CrPO5 (P4/n), sheet, 1 layer by HISS → net magnetic moment 0.14 μB/atom
Ac2ZnMnO6 (C2/m), neutral F interstitial, 30-atom cell, from the pure elements by r2SCAN → formation energy 0.99 eV